Calculated properties

DFT-HSE06 predicts that a (100)-oriented PbSnO<sub>3</sub> surface [#12] (12.5 Å film) has a share of 589 nm light that the free film absorbs of 0.000 % and a share of 193 nm light that the free film absorbs of 14.26 %.
r2SCAN+D3(BJ) predicts that a freestanding sheet of SnPtS<sub>2</sub>Se<sub>2</sub> [#12] (1 layer) has a share of 589 nm light that the free film absorbs of 3.933 % and a share of 193 nm light that the free film absorbs of 13.08 %.
rev-vdW-DF2 gives a freestanding sheet of CaPS<sub>3</sub> [#12] (1 layer) a share of 589 nm light that the free film absorbs of 0.000 % and a share of 193 nm light that the free film absorbs of 12.24 %.
HSE12 gives a (001)-oriented LiCaSb surface [#62] (12.3 Å film) a share of 589 nm light that the free film absorbs of 7.327 % and a share of 193 nm light that the free film absorbs of 15.43 %.